Computed values

formula	space group	case	functional	remark	result
NiZn2	Pnma	(012) surface	RPBE	on (012), nearest to Ni	DFT-RPBE energy of side-by-side CO2 dissociation products -0.40 eV
ThCo (10-10)	P63/mmc, No. 194	without spin polarization	r²SCAN+rVV10	-	work function 2.66 eV
V24Si24SbAs22Te	Cm, No. 8	-	DFT-r2SCAN	-	enthalpy of formation -0.44 eV per atom
RbKNa2Bi2Si2O7(CO3)2 (001)	P2, No. 3	against: Si	r²SCAN+rVV10	-	ionization potential (semilocal DFT) 4.15 eV; χ (semilocal DFT) 0.43 eV
Sc2ZrWRu4	R-3m	(11-20) surface	DFT-r2SCAN	-	work function 4.21 eV
EuAg7Cd4InSn3Te12S4	P1, No. 1	-	r²SCAN+rVV10	the magnetic order is undecided	maximum on-site magnetic moment 6.76 μB; saturation magnetization 0.08 T; energy by which FM order is favored over the best competing order 0.0 meV per magnetic atom
Lu6Y6Ni2CuGa3Ge6 (001)	P21/m, No. 11	-	RPBE	-	RPBE E_ads(N2, molecular) -1.33 eV
Pd7Al13	P3m1, No. 156	-	DFT-r2SCAN	-	decomposition energy (negative if stable) 28 meV atom⁻¹; cohesive energy 4.45 eV per atom; electronic density of states at the Fermi level N(EF) 0.22 per eV per atom
NaAgAl2F8	P21/m, No. 11	-	DFT-HSE06	-	enthalpy of formation -3.18 eV per atom
Cs3SiB11H2	C2/m, No. 12	-	r²SCAN+rVV10	-	atomic volume 14.2 A^3/atom
MnFeSi2N4	Pc, No. 7	-	DFT-r2SCAN	-	maximum on-site magnetic moment 3.85 μB; saturation magnetization 0.14 T; energy by which FM order is favored over the best competing order -236 meV per magnetic atom
Cs2CuNbTe4	Fddd, No. 70	neutral vacancy on the Cu sublattice, copper chemical potential at its upper limit	r²SCAN+rVV10	-	energy of formation 1.22 eV